1. Ge(110):H (1 H per top Ge), etch step (*Ge)(*GeH)2Ge• + COF2(g) → (*Ge)(*GeH)2GeF + COF(g) (the dangling bond taking F from COF2), 1.36 nm² cell: RPBE//r2SCAN+rVV10 (remark: not checked against measurements) E_ads of the reactant (negative if bound) 0.07 eV, net energy change from isolated reactants to isolated products 0.46 eV, final-state energy relative to the separated reactants (products still adsorbed) 0.50 eV, energy required to desorb the volatile reaction product -0.04 eV